DFT results

## a-InGaZnO₄ (cooling rate 3 K/ps), In atom (bonded to 6 O; 3.88 Å from the defect) at an O vacancy (charge 0; the missing O was bonded to 2 In and 1 Ga; nearest metals Ga at 1.6 Å, In at 1.8 Å, In at 2.4 Å, Ga at 3.3 Å and Zn at 3.4 Å)
HSE06 on r2SCAN geometries results
remark: such values missed their lab check, which had only other elements; a learned potential made the glass; the sign means little, as η is near 1
quadrupole coupling C_Q of ¹¹⁵In: -236 MHz

## gas-phase reaction SiH3Et → SiH2 + C2H6
r2SCAN-D4//PBE0-D3(BJ) results
remark: the same calculation in ωB97M-V missed its lab check
activation enthalpy at 298 K (one step): 270.9 kJ/mol

## otherwise clean Si0.5Ge0.5(001)-2×1, strained to the lattice of Si (−2.0%), reaction CH2* → CH* + H* (decomposition of an adsorbed fragment; the group's H moves to a surface Si atom that is two bonds from its site) bridging the two atoms of one dimer (Si and Si), 2.36 nm² cell
r2SCAN+rVV10 results
remark: not checked against measurements; one random arrangement of the alloy
reaction energy: 0.39 eV
reaction energy (to the product, at the best site found): 0.25 eV

## a Ga dangling bond (backed by three N) with added F near the interface of Al2O3 on Al0.25Ga0.75N(0001), 0.8 Å into the Al0.25Ga0.75N from interface 1, the Ga face, (0001), of Al0.25Ga0.75N against Al2O3
HISS results
remark: one site in one model; shallow levels aren't counted; a lower structure may be missing; the passivant also bonds to other atoms
stable charge across the gap of Al0.25Ga0.75N: 0.00 e